compound; symmetry; theory; result
C12H17AlK4O18; P-1; r²SCAN+rVV10 shifted to the HSE06 gap; "photon energy at which the direct absorption coefficient reaches 1 μm⁻¹ 6.35 eV; theoretical blueshift of the absorption onset from the bandgap 0.17 eV; photon energy at which the direct absorption coefficient reaches 10 μm⁻¹ 7.04 eV; α_direct at λ = 589 nm 0.00 per μm; ideal solar cell efficiency η (thickness L = 0.5 μm, direct absorption) 0.0 %"
La2O2(SeO3); No. 7; r2SCAN; "electron effective mass at 19° from the normal to the bc plane 2.0 m_0; electron effective mass at 19° from the c axis 3.6 m_0"